crystal	space group	case	functional	remark	result
interstitial Y atom in organosilicate glass (SiCOH) with one methyl per three Si atoms	-	q = 0, average of the lowest-energy sites of the cells	r2SCAN+rVV10 on r2SCAN geometries	not checked against measurements; the glass is a bond-switching model	solution energy with respect to elemental bulk Y 0.40 eV; solution energy relative to a free Y atom -3.93 eV
gas-phase dissociative ionization e⁻ + InCpMe2 → InCpMe⁺ + CH3 + 2 e⁻	-	-	CCSD(T)//ωB97X-D3(BJ)	not checked against measurements	0 K thermochemical threshold energy 8.34 eV
In-substituted polar orthorhombic HfO₂ with In on 6.25% of cation sites and 1.56% of the O sites vacant to compensate it	-	ε = -2% (biaxial), (111) film, Hf₃₀In₂O₆₃ SQS supercell, uniform P reversal along the tetragonal-mediated path	r2SCAN	not checked against measurements; the tetragonal structure is distorted	ferroelectric switching barrier 43.1 meV per formula unit; E_reversed − E_initial (dopants fixed in place) 5.1 meV per formula unit; ferroelectric polarization Ps along c, half of the total reversal 2P_s 51.4 μC/cm²
2H-MoSe2	P63/mmc	Ba on Mo's site	DD-RSH-CAM	-	nearest-neighbour Ba–Se distance, charge state -2 2.89 Å; off-centre displacement of the Ba atom at charge -2 0.02 Å
hydroxylated α-Al2O3(0001), with 15.3 bridging OH per nm²	-	C atom (in C2H5Al; bonded to 3 H and Al) of the adsorbed product of the step O-AlMe2* + O → O-AlMe(CH2)* + OH (earlier: AlMe3 monomer binds at O-H and loses Me as CH4), coverage 0.73 per nm²	r2SCAN+rVV10	the product may have lower forms	minimum C–H bond length 1.09 Å; longest C–H bond length 1.10 Å; bond length d(C-Al) 1.99 Å; height h above the top non-H atom of the adsorbate-free slab 2.7 Å
HfCl₄ + HN(CH₃)₂ → Hf(N(CH₃)₂)Cl₃ + HCl (protonolysis, gas phase)	-	-	PBE0-D3(BJ)//ωB97X-D3(BJ)	the same calculation in ωB97M-V missed its lab check on transition metals' reaction enthalpies	enthalpy change from reactants to products at 298 K 63.0 kJ mol⁻¹
H penetration into W(100)	-	1.2 H/nm², most stable site at depth ≤ 2.15 Å → most stable site at 2.15–4.3 Å depth	RPBE on rescaled rev-vdW-DF2 geometries	the same calculation in rev-vdW-DF2 missed its lab check	overall barrier height excluding zero-point energy 0.41 eV
zinc blende carborundum	-	silicon-site rhodium, net magnetization 0 μB (q = +1), 1 μB (q = 0)	r2SCAN	such barriers missed their lab check, and real ones can be far lower	ΔEb for e⁻ capture (Marcus), initial charge state +1 0.01 eV; classical hole capture barrier at charge 0 from the configuration coordinate diagram 1.32 eV; hole capture barrier from Marcus theory (initial charge state 0) 1.14 eV
GaN (gallium mononitride)	-	nitrogen-site sulfur paired with the gallium vacancy, charge +1, spin 3/2, about C3v symmetry, nucleus: Ga with 4 N at 1.94 to 1.95 Å, 3.49 Å from the atom with the most spin, mean of 3 alike	DD-PBE0 on HSE06 geometries	the ground state is unsure	CQ(⁶⁹Ga) 2.24 MHz; net unpaired spin inside the atomic Voronoi polyhedron -0.001 electrons
In-Ga-O in the amorphous phase (In:Ga at. ratio 1:5)	-	O atom (bonded to 1 In and 2 Ga at 1.86 to 2.20 Å) (the lower in coupling of 2 such), melt-quench model no. 8, without defects	r2SCAN	such values missed their lab check; a learned potential made the glass	C_Q (e²qQ/h) of ¹⁷O 3.43 MHz; EFG asymmetry parameter η 0.32
CH₃CH(CH₃)OH(a) → CH₃CH(CH₃)O(a) + H(a) on Ru(0001) precovered with 1.3 hexafluoroacetylacetonato ligands/nm²	-	1.59 nm² cell, hfac: hexafluoroacetylacetonate	harmonic transition-state theory on r2SCAN+rVV10//rev-vdW-DF2	the same calculation in rev-vdW-DF2 missed its lab check on clean surfaces' barriers; the barrier may be too high, as the path starts above the reactants' lowest state; any barrier to entering the layer is left out; may be too fast, as any rise to the separated fragments isn't counted	log10 of the reactive sticking probability at 300 °C, assuming no blocking by the layer 0.0
In-Zn-O in the amorphous phase (In:Zn at. ratio 1:3)	-	Zn atom (bonded to 5 O; 2.69 Å from the defect) at interstitial H (charge -1; as H on metal; nearest metals Zn at 1.6 Å, In at 1.9 Å, Zn at 2.7 Å, Zn at 3.0 Å and Zn at 3.1 Å)	HSE06 on r2SCAN geometries	such values missed their lab check; a learned potential made the glass; usually not the lowest form at this charge	C_Q(⁶⁷Zn) -17.5 MHz